TlNbOBr4 (C2); SCAN0; theoretical minimum direct band gap: 3.073 eV